Calculated properties

crystal & space group & case & theory & remark & result \\
\hline
Ba$_2$AuP (barium gold phosphide) & Fm-3m, No. 225 & ε$_{biax}$ = +1.5% in the (111) plane & PBEsol+D3 & - & strain-induced change in total energy 3.249 meV per atom; mean in-plane stress σ$_∥$ (positive = tensile) 1.191 GPa \\
intermetallic VRhZn & P4/nmm, No. 129 & (001) plane strained biaxially by -3%, remaining dimensions unchanged & DFT-PBEsol & without LO-TO splitting & highest Γ-point phonon frequency 370 1/cm \\